Simulation summary

[a photovoltaic cell's simulation (drift-diffusion, with G0W0's gap and AMSET on r²SCAN's bands)] ZnGaAlAs2Se (P3m1), light: 638, lifetime: 1, gap: G0W0, bands: semilocal: power conversion efficiency under 638 nm laser illumination = 0.00 %
[a photovoltaic cell's simulation (drift-diffusion, with HSE06's gap and AMSET on r²SCAN's bands)] CdSiAsP (I212121), light: 638, lifetime: 1, gap: HSE06, bands: semilocal: power conversion efficiency under 638 nm laser illumination = 20.9 %, open-circuit photovoltage under laser excitation at 638 nm = 1.29 V, Isc per watt of incident laser power at 638 nm = 242 mA/W, J–V curve fill factor at a laser wavelength of 638 nm = 67 %
[a photovoltaic cell's simulation (drift-diffusion from r²SCAN and HSE06, with an input set by hand)] CuK2P (Cmcm), light: 638, lifetime: 1, gap: HSE06, bands: semilocal, shift: -0.2 (remark: with an input set by hand): power conversion efficiency under 638 nm laser illumination = 15.6 %, open-circuit photovoltage under laser excitation at 638 nm = 1.15 V, Isc per watt of incident laser power at 638 nm = 256 mA/W, J–V curve fill factor at a laser wavelength of 638 nm = 53 %